Relaxed structures from a DFT study of interstitial Li at the Si core of the 90° Shockley partial in SiC (F-43m)

They can include metastable forms and reference structures, such as a clean host or a free molecule. Learned potentials proposed many of the starting structures, and made any amorphous part.

The defect in the dipole's cell (C288LiSi288, charge -1), relaxed in r2SCAN:
577
Lattice="15.0888 -15.1411 0.0158 16.9147 15.1411 -0.0209 0 0 12.3218" pbc="T T T"
Si 17.452 -12.28 0.012
C 12.052 -10.417 0.011
C 17.392 -10.396 0.009
Si 13.832 -9.776 0.01
C 8.442 -7.884 0.017
C 13.82 -7.884 0.007
Si 15.604 -7.25 0.006
C 15.642 -5.365 0.005
C 20.924 -5.379 0.006
Si 22.695 -4.783 0.022
Si 6.601 -4.709 0.008
Si 17.427 -4.729 0.003
C 22.75 -2.899 0.024
C 27.842 -2.918 0.007
C 6.519 -2.806 0.006
C 17.537 -2.843 0
Si 2.854 -2.198 0.001
Si 14.043 -2.199 0
C 2.61 -0.31 0.034
C 14.303 -0.314 0.001
Si 0.801 0.323 0.005
Si 6.029 0.384 0.005
C 16.287 2.214 -0.003
C 27.264 2.157 0.006
Si 18.086 2.843 -0.006
Si 29.038 2.83 -0.005
Si 12.845 2.903 -0.003
C 18.158 4.736 0
C 23.549 4.683 0.029
C 12.874 4.768 0.004
Si 25.349 5.33 0.005
Si 14.639 5.377 0.001
Si 19.952 5.353 0.004
C 9.339 7.244 -0.004
C 14.638 7.256 0.005
C 19.968 7.254 0.002
Si 11.105 7.852 0.018
Si 16.402 7.886 -0.001
Si 21.757 7.883 0.006
C 11.08 9.714 0.047
C 16.361 9.774 -0.004
C 21.729 9.789 -0.004
Si 12.825 10.354 0.005
Si 18.123 10.405 -0.009
C 18.019 12.297 -0.017
Si 14.465 12.907 -0.017
Si 10.976 0.503 0.117
Si 23.539 2.756 0.065
Si 24.518 -2.323 0.171
C 25.055 -0.499 0.606
Si 8.915 0.57 1.111
C 26.589 -0.495 1.317
C 9.427 -2.752 1.448
C 13.049 -12.936 1.548
C 14.735 -10.406 1.55
C 20.028 -10.361 1.531
Si 16.501 -9.766 1.549
C 11.128 -7.89 1.547
C 16.488 -7.884 1.546
C 21.774 -7.879 1.538
Si 12.927 -7.253 1.55
Si 23.545 -7.29 1.55
Si 18.256 -7.244 1.543
C 12.965 -5.355 1.548
C 18.288 -5.367 1.543
C 7.551 -5.301 1.545
Si 9.375 -4.682 1.509
Si 14.771 -4.727 1.545
Si 20.061 -4.748 1.546
C 20.147 -2.867 1.539
C 14.882 -2.838 1.547
Si 11.363 -2.154 1.519
Si 16.697 -2.201 1.54
C 22.171 -0.38 1.49
C 16.942 -0.316 1.525
Si 18.763 0.314 1.497
Si 30.167 0.313 1.513
C 3.257 2.229 1.536
C 13.658 2.222 1.54
C 18.965 2.203 1.528
C 8.466 2.339 1.461
Si 15.438 2.85 1.539
Si 20.794 2.805 1.533
Si 4.974 2.917 1.517
Si 10.225 2.965 1.523
C 15.501 4.739 1.542
C 20.849 4.712 1.543
C 26.242 4.665 1.54
C 10.227 4.806 1.536
Si 6.696 5.408 1.507
Si 12 5.385 1.543
Si 17.28 5.366 1.541
C 17.291 7.259 1.541
C 22.667 7.252 1.549
Si 13.751 7.873 1.547
Si 19.069 7.884 1.54
C 13.713 9.75 1.548
C 19.033 9.781 1.536
Si 15.46 10.393 1.536
Si 20.808 10.408 1.534
C 15.366 12.28 1.524
Si 17.101 12.93 1.524
C 16.883 14.821 1.52
Si 14.808 -12.292 1.552
Si 11.127 -9.805 1.552
Si 7.544 -7.238 1.558
C 23.539 -5.444 1.559
Si 25.289 -4.838 1.625
C 3.779 -2.832 1.554
Si 21.919 -2.269 1.553
Si 26.961 -2.33 1.555
Si 5.528 -2.212 1.55
C 5.321 -0.266 1.619
C 11.773 -0.298 1.587
Si 3.461 0.346 1.566
Si 13.523 0.33 1.561
Si 26.263 2.728 1.553
Si 22.654 5.327 1.568
C 11.991 7.246 1.556
C 25.26 -2.995 1.715
C 24.382 2.108 1.657
Li 7.271 -0.79 1.905
Si 23.916 0.233 1.869
C 9.095 -0.287 2.871
C 29.276 -0.337 3.012
Si 21.337 0.271 3.019
Si 27.397 0.265 2.964
Si 7.585 2.955 3.013
C 7.581 4.804 3.041
C 15.711 -12.926 3.091
Si 17.457 -12.281 3.096
C 12.047 -10.424 3.09
C 17.392 -10.401 3.088
Si 13.83 -9.78 3.089
Si 19.144 -9.752 3.083
C 8.442 -7.885 3.096
C 13.82 -7.889 3.087
C 19.128 -7.884 3.083
Si 15.603 -7.253 3.086
Si 20.891 -7.268 3.08
Si 10.238 -7.236 3.085
C 15.642 -5.366 3.084
C 20.9 -5.414 3.085
C 10.26 -5.31 3.073
Si 22.665 -4.842 3.092
Si 12.085 -4.709 3.087
Si 17.427 -4.729 3.083
Si 6.658 -4.645 3.088
C 22.673 -3.018 3.089
C 27.845 -2.904 3.103
C 12.17 -2.808 3.096
C 17.535 -2.847 3.08
C 6.642 -2.657 3.076
Si 2.849 -2.199 3.099
Si 8.698 -2.167 3.058
Si 14.036 -2.191 3.09
Si 19.321 -2.219 3.077
C 2.618 -0.307 3.093
C 14.309 -0.312 3.111
C 19.548 -0.332 3.056
Si 0.813 0.325 3.073
Si 16.114 0.322 3.085
Si 10.887 0.352 3.085
C 11.022 2.241 3.057
C 16.293 2.213 3.078
C 21.66 2.159 3.096
C 27.24 2.162 3.066
C 5.817 2.372 3.073
Si 18.092 2.841 3.073
Si 29.027 2.82 3.062
Si 12.804 2.854 3.075
C 12.852 4.736 3.082
C 18.164 4.737 3.078
C 23.547 4.682 3.129
Si 25.349 5.326 3.087
Si 9.347 5.403 3.073
Si 14.626 5.362 3.082
Si 19.959 5.357 3.083
C 14.631 7.245 3.085
C 9.338 7.254 3.082
C 19.978 7.266 3.08
Si 11.108 7.848 3.102
Si 16.398 7.88 3.081
Si 21.772 7.899 3.085
C 11.089 9.699 3.129
C 16.358 9.77 3.077
C 21.763 9.831 3.074
Si 12.825 10.357 3.094
Si 18.12 10.402 3.076
C 18.016 12.294 3.067
Si 14.46 12.916 3.057
Si 23.529 2.758 3.186
Si 24.352 -2.347 3.268
Si 5.946 0.544 3.263
C 23.845 -0.514 3.731
Si 8.111 0.504 4.247
C 22.305 -0.5 4.404
C 26.732 -0.382 4.549
C 8.436 2.313 4.543
C 13.034 -12.939 4.624
Si 14.802 -12.298 4.63
C 14.731 -10.41 4.63
C 20.027 -10.355 4.634
Si 11.146 -9.782 4.632
Si 16.499 -9.769 4.629
C 11.138 -7.877 4.625
C 16.485 -7.887 4.627
C 21.776 -7.878 4.621
Si 23.545 -7.281 4.637
Si 7.544 -7.236 4.638
Si 12.932 -7.248 4.625
Si 18.253 -7.248 4.624
C 12.97 -5.355 4.623
C 18.283 -5.374 4.624
C 23.541 -5.428 4.645
C 7.551 -5.299 4.631
Si 20.055 -4.761 4.623
Si 9.373 -4.685 4.629
Si 14.774 -4.728 4.626
C 20.133 -2.89 4.62
C 3.805 -2.829 4.622
C 9.429 -2.753 4.65
C 14.888 -2.844 4.624
Si 21.901 -2.325 4.611
Si 26.955 -2.273 4.633
Si 16.699 -2.201 4.619
Si 5.572 -2.143 4.631
C 16.945 -0.317 4.621
Si 13.451 0.341 4.643
Si 18.743 0.317 4.604
Si 30.146 0.31 4.572
C 3.25 2.232 4.626
C 13.644 2.222 4.62
C 18.954 2.208 4.617
Si 15.433 2.846 4.617
Si 20.775 2.821 4.621
Si 26.333 2.807 4.638
Si 4.97 2.926 4.631
Si 10.201 2.898 4.596
C 15.498 4.736 4.62
C 20.843 4.723 4.627
C 26.277 4.71 4.622
C 10.216 4.763 4.607
Si 22.647 5.34 4.648
Si 6.698 5.405 4.595
Si 11.989 5.367 4.625
Si 17.28 5.364 4.619
C 11.987 7.234 4.637
C 17.292 7.257 4.62
C 22.665 7.26 4.63
Si 13.749 7.864 4.627
Si 19.071 7.884 4.62
C 13.714 9.74 4.628
C 19.037 9.782 4.614
Si 15.46 10.394 4.617
Si 20.815 10.419 4.615
C 15.365 12.285 4.604
Si 17.102 12.931 4.605
C 16.885 14.824 4.587
Si 25.297 -4.826 4.684
C 25.275 -2.975 4.74
Si 11.323 -2.156 4.661
C 5.145 -0.279 4.706
C 11.577 -0.27 4.69
Si 3.4 0.34 4.659
C 24.554 2.141 4.742
Si 24.984 0.26 4.954
C 7.824 -0.285 5.955
Si 21.51 0.262 6.049
Si 8.326 -2.141 6.106
C 19.638 -0.336 6.102
C 29.358 -0.34 6.128
Si 27.562 0.264 6.082
C 21.691 2.16 6.138
C 5.872 2.26 6.148
Si 7.59 2.934 6.103
C 7.58 4.788 6.127
Si 9.347 5.386 6.147
C 18.027 12.299 6.147
Si 14.465 12.907 6.145
C 15.705 -12.926 6.173
Si 17.452 -12.28 6.177
C 12.052 -10.417 6.172
C 17.392 -10.396 6.171
Si 13.832 -9.776 6.172
Si 19.143 -9.735 6.167
C 8.442 -7.882 6.178
C 13.82 -7.884 6.169
C 19.133 -7.866 6.165
Si 15.604 -7.251 6.168
Si 10.24 -7.247 6.167
Si 20.902 -7.25 6.162
C 15.642 -5.365 6.167
C 20.924 -5.379 6.167
C 10.274 -5.335 6.157
Si 22.695 -4.783 6.183
Si 6.602 -4.699 6.172
Si 12.096 -4.717 6.165
Si 17.427 -4.729 6.164
C 22.75 -2.899 6.184
C 27.842 -2.918 6.169
C 6.527 -2.803 6.164
C 12.205 -2.828 6.166
C 17.537 -2.844 6.161
Si 2.869 -2.196 6.176
Si 14.042 -2.199 6.165
Si 19.332 -2.216 6.152
C 2.606 -0.308 6.202
C 14.299 -0.315 6.162
Si 0.801 0.323 6.17
Si 16.1 0.325 6.151
Si 6.05 0.366 6.19
C 16.285 2.214 6.158
C 27.264 2.157 6.167
C 11.073 2.339 6.151
Si 18.085 2.843 6.155
Si 23.539 2.757 6.226
Si 29.038 2.83 6.156
Si 12.832 2.895 6.159
C 18.158 4.737 6.161
C 23.549 4.684 6.19
C 12.869 4.762 6.165
Si 25.349 5.331 6.166
Si 14.635 5.374 6.162
Si 19.952 5.355 6.165
C 9.339 7.24 6.157
C 14.637 7.254 6.166
C 19.969 7.256 6.163
Si 11.104 7.85 6.18
Si 16.402 7.885 6.161
Si 21.757 7.887 6.168
C 11.08 9.713 6.208
C 16.363 9.775 6.157
C 21.732 9.793 6.156
Si 12.825 10.353 6.167
Si 18.126 10.407 6.154
Si 24.518 -2.323 6.332
Si 10.921 0.491 6.299
C 25.055 -0.499 6.767
Si 8.822 0.5 7.327
C 26.589 -0.495 7.478
C 9.41 -2.737 7.614
C 8.451 2.315 7.626
C 13.049 -12.936 7.709
Si 14.808 -12.293 7.713
C 14.735 -10.406 7.711
C 20.03 -10.366 7.694
Si 11.128 -9.805 7.713
Si 16.501 -9.767 7.711
C 11.129 -7.89 7.709
C 16.488 -7.884 7.707
C 21.774 -7.882 7.698
Si 12.927 -7.253 7.711
Si 23.545 -7.293 7.71
Si 7.544 -7.234 7.719
Si 18.256 -7.244 7.705
C 12.966 -5.356 7.71
C 18.288 -5.367 7.704
C 23.539 -5.446 7.719
C 7.549 -5.298 7.708
Si 9.369 -4.667 7.674
Si 14.772 -4.728 7.706
Si 20.061 -4.748 7.706
C 20.147 -2.867 7.7
C 3.824 -2.812 7.716
C 14.883 -2.839 7.709
Si 21.919 -2.269 7.714
Si 26.961 -2.331 7.716
Si 11.346 -2.152 7.687
Si 16.697 -2.201 7.701
Si 5.61 -2.147 7.73
C 22.171 -0.38 7.651
C 11.764 -0.298 7.749
C 16.942 -0.316 7.685
Si 3.477 0.346 7.729
Si 13.512 0.328 7.72
Si 18.763 0.314 7.657
Si 30.167 0.312 7.674
C 3.259 2.23 7.697
C 13.654 2.22 7.7
C 18.965 2.203 7.688
Si 26.263 2.728 7.714
Si 15.434 2.849 7.7
Si 20.794 2.806 7.694
Si 4.981 2.908 7.682
Si 10.207 2.944 7.684
C 15.5 4.738 7.702
C 20.849 4.712 7.704
C 26.242 4.666 7.7
C 10.222 4.793 7.698
Si 22.654 5.329 7.729
Si 6.697 5.403 7.669
Si 11.994 5.378 7.704
Si 17.28 5.367 7.701
C 11.989 7.242 7.717
C 17.293 7.261 7.701
C 22.667 7.253 7.71
Si 13.75 7.871 7.708
Si 19.073 7.889 7.701
C 13.713 9.748 7.709
C 19.041 9.789 7.697
Si 15.461 10.393 7.697
Si 20.821 10.428 7.696
C 15.368 12.28 7.685
Si 17.104 12.93 7.685
C 16.882 14.821 7.683
Si 25.288 -4.838 7.786
C 5.337 -0.257 7.782
C 24.382 2.108 7.818
C 25.26 -2.996 7.876
Si 23.916 0.234 8.029
C 9.097 -0.28 9.062
Si 27.396 0.265 9.125
C 17.393 -10.401 9.25
Si 13.83 -9.78 9.25
Si 19.146 -9.754 9.243
C 13.821 -7.889 9.248
C 19.128 -7.885 9.244
Si 15.603 -7.253 9.247
Si 20.891 -7.269 9.24
Si 10.237 -7.233 9.246
C 15.643 -5.367 9.246
C 20.9 -5.414 9.245
C 10.258 -5.307 9.232
Si 12.083 -4.707 9.248
Si 17.427 -4.729 9.244
C 22.673 -3.018 9.25
C 17.535 -2.847 9.24
Si 2.863 -2.199 9.248
Si 14.033 -2.191 9.25
Si 19.321 -2.219 9.237
Si 8.603 -2.11 9.182
C 19.548 -0.332 9.216
C 29.275 -0.337 9.173
Si 0.817 0.325 9.233
Si 10.88 0.35 9.248
Si 16.114 0.321 9.244
Si 21.337 0.271 9.179
C 11.021 2.239 9.219
C 16.293 2.213 9.237
C 27.24 2.162 9.226
C 5.825 2.35 9.233
Si 18.092 2.841 9.233
Si 29.027 2.82 9.222
Si 7.583 2.947 9.175
Si 12.801 2.853 9.235
C 12.851 4.736 9.243
C 18.164 4.737 9.238
C 7.581 4.8 9.204
Si 25.349 5.327 9.247
Si 9.346 5.399 9.233
Si 14.626 5.362 9.242
Si 19.959 5.357 9.243
C 14.631 7.245 9.245
C 9.338 7.252 9.243
C 19.978 7.266 9.241
Si 16.399 7.881 9.241
Si 21.771 7.901 9.246
C 16.359 9.771 9.238
C 21.762 9.829 9.237
Si 18.123 10.405 9.234
C 18.023 12.296 9.226
Si 14.46 12.916 9.217
C 15.712 -12.926 9.252
Si 17.46 -12.282 9.255
C 12.048 -10.424 9.251
C 8.441 -7.885 9.257
Si 22.664 -4.843 9.252
Si 6.653 -4.643 9.254
C 27.845 -2.905 9.263
C 12.167 -2.809 9.256
C 6.644 -2.672 9.253
C 2.621 -0.306 9.251
C 14.31 -0.312 9.268
C 21.66 2.159 9.257
Si 23.529 2.759 9.346
C 23.547 4.683 9.289
Si 11.108 7.846 9.262
C 11.089 9.699 9.29
Si 12.824 10.357 9.255
Si 24.352 -2.347 9.428
Si 6.015 0.501 9.381
C 23.845 -0.514 9.891
Si 8.107 0.507 10.417
C 22.305 -0.5 10.565
C 26.732 -0.382 10.71
Si 30.147 0.31 10.732
C 8.443 2.316 10.715
C 16.885 14.824 10.746
C 13.035 -12.939 10.784
Si 14.803 -12.298 10.79
C 14.731 -10.41 10.791
C 20.028 -10.36 10.792
Si 11.146 -9.782 10.792
Si 16.499 -9.77 10.789
C 11.138 -7.877 10.785
C 16.485 -7.887 10.788
C 21.776 -7.878 10.781
Si 23.545 -7.281 10.797
Si 7.544 -7.237 10.798
Si 12.932 -7.249 10.785
Si 18.253 -7.249 10.784
C 12.97 -5.355 10.782
C 18.283 -5.374 10.785
C 23.541 -5.428 10.805
C 7.55 -5.304 10.793
Si 20.055 -4.761 10.783
Si 25.297 -4.826 10.844
Si 9.368 -4.675 10.781
Si 14.774 -4.728 10.786
C 20.133 -2.89 10.781
C 3.803 -2.831 10.785
C 14.888 -2.843 10.783
C 9.407 -2.741 10.778
Si 21.901 -2.325 10.772
Si 26.955 -2.273 10.793
Si 5.571 -2.15 10.783
Si 11.31 -2.156 10.812
Si 16.699 -2.201 10.78
C 5.159 -0.284 10.846
C 11.595 -0.27 10.843
C 16.945 -0.317 10.781
Si 3.412 0.338 10.808
Si 13.461 0.341 10.799
Si 18.744 0.317 10.764
C 3.253 2.23 10.786
C 13.648 2.224 10.778
C 18.954 2.208 10.777
Si 15.436 2.847 10.776
Si 20.775 2.821 10.782
Si 26.333 2.807 10.799
Si 4.975 2.917 10.78
Si 10.206 2.903 10.756
C 15.5 4.737 10.781
C 20.842 4.722 10.788
C 26.277 4.71 10.783
C 10.218 4.767 10.769
Si 22.646 5.339 10.809
Si 6.698 5.406 10.753
Si 11.99 5.37 10.786
Si 17.281 5.364 10.779
C 11.988 7.236 10.798
C 17.292 7.258 10.78
C 22.664 7.259 10.791
Si 13.749 7.865 10.787
Si 19.071 7.884 10.78
C 13.715 9.741 10.788
C 19.036 9.781 10.775
Si 15.46 10.394 10.776
Si 20.813 10.417 10.773
C 15.364 12.285 10.762
Si 17.102 12.931 10.761
C 25.275 -2.975 10.901
C 24.554 2.141 10.903
Si 24.984 0.26 11.115
Si 8.342 -2.161 12.243
C 7.83 -0.28 12.166
Si 21.51 0.261 12.21
Si 27.562 0.264 12.243
C 15.705 -12.926 12.333
Si 19.143 -9.735 12.323
C 19.134 -7.867 12.325
Si 10.24 -7.247 12.325
Si 20.902 -7.249 12.322
C 10.273 -5.335 12.31
Si 12.096 -4.717 12.323
C 12.204 -2.828 12.318
Si 19.332 -2.216 12.313
C 19.637 -0.336 12.263
C 29.358 -0.34 12.288
Si 16.103 0.325 12.311
C 21.691 2.16 12.299
C 5.873 2.265 12.311
C 11.09 2.353 12.311
Si 7.592 2.945 12.26
C 7.579 4.795 12.288
Si 9.348 5.392 12.307
